formula & space group & method & result \\
\hline
BaAu₂GaGe & I-4m2 & DFT (r2SCAN) & modulus of the gold nuclear quadrupole coupling e²Qq/h 102 MHz; position of the highest-frequency peak in the gold NQR spectrum 52.7 MHz \\
CuAuBr₄ & C2/c & r2SCAN+rVV10 & modulus of the gold nuclear quadrupole coupling e²Qq/h 49.2 MHz; position of the highest-frequency peak in the gold NQR spectrum 27.8 MHz \\
CoIrSb₂ & P-3m1 & DFT (r2SCAN) & modulus of the iridium nuclear quadrupole coupling e²Qq/h 262 MHz; position of the highest-frequency peak in the iridium NQR spectrum 131 MHz \\
BaIrSn & P21/c & DFT (r2SCAN) & modulus of the iridium nuclear quadrupole coupling e²Qq/h 592 MHz; position of the highest-frequency peak in the iridium NQR spectrum 307 MHz \\